Formula  Space group  System  Functional  Remark  Magnetic moment [μB per atom]
LaYCo$_2$  Amm2  -  GGA-PBEsol  -  0.25
VPt2Se4Te2  C2/m  -  r²SCAN+rVV10  -  0.19
MnRuBi$_4$  P2/m  -  GGA-PBEsol  not the ground state  0.38
RhNiP  F$\bar{4}$3m  at the lattice parameters of CuNiP  LDA  -  0.00